With optB88-vdW//rev-vdW-DF2, we obtain for Ir(acac)(CO)2* = Ir(CO)2* + acac* on Ir(111) (Al precoverage 11.2 nm⁻²) (1.61 nm² cell, acac: acetylacetonate) (remark: the same calculation in rev-vdW-DF2 missed its lab check on clean surfaces' barriers; the surface itself rearranges; the layer rearranges into a higher form than its reference, and a lower one may exist; the search may have missed a lower arrangement of the layer; no saddle was found on the path; it binds differently on the clean surface) a ΔE_max of the proposed path (covered − clean surface, gas-phase reference) of -2.26 eV.

Calculations on H2* → 2 H* on Me-amd-precovered Ru(0001) (3.1 Me-amd nm⁻²) (1.59 nm² cell, Me-amd: N,N'-dimethylacetamidinate) with RPBE//rev-vdW-DF2 (remark: no saddle was found on the path; the clean surface's cell may differ in width; the top lies below the separated reactants or products) yield a ΔE_max of the proposed path (covered − clean surface, gas-phase reference) of 0.28 eV.

With RPBE//rev-vdW-DF2, we obtain for the reaction Co(CO)3(NO)* → Co(CO)3* + NO* on Al/Co-terminated CoAl(110) precovered with 17.6 Co per nm² (0.91 nm² cell) (remark: may include the slab's own magnetism; no saddle was found on the path; the clean surface's value is doubtful) a ΔE_max of the proposed path (covered − clean surface, gas-phase reference) of 0.50 eV.